{"formula": "gaseous Ti(C5Me5)⁻", "case": "triplet, anion of: (pentamethylcyclopentadienyl)titanium", "xc": "PBE0-D3(BJ)//ωB97X-D3(BJ)", "remark": "a ground state's spin is unsure", "relative electronic energy of the quintet state (triplet = 0) [eV]": 0.09}
{"formula": "an adlayer of PF3 on Al/Ir-terminated IrAl(110)", "case": "1.02 nm² cell", "xc": "rev-vdW-DF2", "work function of the adsorbate-covered surface at 1.0 per nm² [eV]": 5.26, "mean Bader partial charge summed over each adsorbate, at 1.0 adsorbates per square nanometer [e]": 0.03, "work function of the adsorbate-covered surface at 2.0 per nm² [eV]": 5.29, "mean Bader partial charge summed over each adsorbate, at 2.0 adsorbates per square nanometer [e]": 0.04, "work function of the adsorbate-covered surface at 2.9 per nm² [eV]": 5.23, "mean Bader partial charge summed over each adsorbate, at 2.9 adsorbates per square nanometer [e]": 0.04}
{"formula": "amorphous MoO₃, OH coverage 4.1 nm⁻² (native MoOx model)", "case": "reaction O-[C3H9Si]* + Hf(NMe2)4 → O-Hf(NMe2)3* + [C3H9Si]NMe2 (Hf(NMe2)4 = tetrakis(dimethylamido)hafnium) at a full inhibitor layer of (dimethylamino)trimethylsilane (bound by SiMe3(NMe2) + H* → SiC3H9* + C2H7N; 2.7 per nm²), 1.46 nm² cell", "xc": "rev-vdW-DF2//r2SCAN+rVV10", "remark": "not checked against measurements; its electronic state is in doubt; one patch of a glass that a learned potential made", "E(separated products) − E(separated reactants) [eV]": -0.59}
{"formula": "YIr₄B₄", "sg": "P4₂/n", "case": "r2SCAN structure", "xc": "HSE06 + Boltzmann transport with a constant mean free path", "remark": "not checked against measurements", "transverse ordinary magnetoresistance Δρ/ρ0 (three-axis mean, B × mean free path = 100 T·nm) [%]": 2.3, "transverse ordinary magnetoresistance Δρ/ρ0 (three-axis mean, B × mean free path = 1000 T·nm) [%]": 58, "orbital magnetoresistance with field parallel to current (average of three axes, B times mean free path = 100 T nm) [%]": 1.2, "orbital magnetoresistance with field parallel to current (average of three axes, B times mean free path = 1000 T nm) [%]": 32}
{"formula": "sinoite (disilicon dinitride oxide)", "case": "silicon–oxygen divacancy (VSi–VO), charge 0, spin 1, about C1 symmetry, nucleus: N with 2 Si at 1.70 to 1.71 Å, 3.0 Å from the atom with the most spin", "xc": "PBEsol on HSE06 geometries", "remark": "the ground state is unsure", "isotropic hyperfine parameter A_iso of ¹⁴N [MHz]": 19.6, "¹⁴N anisotropic hyperfine constant b (A∥ = a + 2b) [MHz]": 13.4, "e²Qq/h (¹⁴N) [MHz]": 3.35, "spin density integrated over the atom's Voronoi cell [electrons]": 0.646}
{"formula": "the gas-phase reaction SnH3(hmds) → SnH2 + SiMe3(NHSiMe3)", "case": "hmds: bis(trimethylsilyl)amido", "xc": "r2SCAN-D4//PBE0-D3(BJ)", "remark": "not checked against measurements", "enthalpy of reaction at 298 K [kJ mol⁻¹]": 86.7}
{"formula": "α-Al2O3", "sg": "R-3c", "case": "Be migration by the vacancy mechanism, path: the lowest for long-range travel within one plane, on Al's site, paired with a vacancy of Al, charge -4", "xc": "PBEsol", "remark": "the pair may not be bound; not checked against measurements", "Em [eV]": 2.04}
{"formula": "amorphous InGaZnO4 of low density (4.75 g/cm³)", "case": "O atom (bonded to 2 In and 2 Zn at 1.98 to 2.20 Å), defect-free, quenched sample 2", "xc": "LAK on r2SCAN geometries", "remark": "such values missed their lab check; a learned potential made the glass", "¹⁷O quadrupolar coupling constant C_Q [MHz]": -2.34}